Simulation summary

WC run on monoclinic Al₃SiCP₂N (Pm), ordered Pm structure with 46% unlike-atom pairs (remark: doubtful: it includes the strain energy of another functional's geometry) finished: energy relative to the Pm order with 62% unlike pairs = 90.81 meV/atom
PET-OMat-S (machine-learned potential) run on Zn4TeSSe2 (Pm), Pm order with 46% unlike pairs finished: energy relative to the Pm order with 62% unlike pairs = -4.236 meV/atom